DFT results

r2SCAN+rVV10 run on a 6-layer stack of BN in Ab Bc Ca Bc Ca Ab stacking, sites lettered from the bottom, anions in capitals (remark: not checked against measurements) finished: share of the CBM partial charge density in layer 5 from the bottom = 34 %, share of the CBM partial charge density in layer 6 from the bottom = 28 %
rev-vdW-DF2 with spin-orbit coupling run on stack of 6 WSe₂ monolayers in AbA CaC AbA BcB AbA BcB order, stacking listed bottom to top, anions in uppercase (remark: not checked against measurements) finished: share of the CBM partial charge density in layer 5 from the bottom = 9 %, share of the CBM partial charge density in layer 6 from the bottom = 2 %
r2SCAN+rVV10 run on 6-layer stack of WS₂ in AbA BcB AbA BcB CaC BcB stacking, stacking listed bottom to top, anions in uppercase (remark: not checked against measurements) finished: share of the CBM partial charge density in layer 5 from the bottom = 8 %, share of the CBM partial charge density in layer 6 from the bottom = 2 %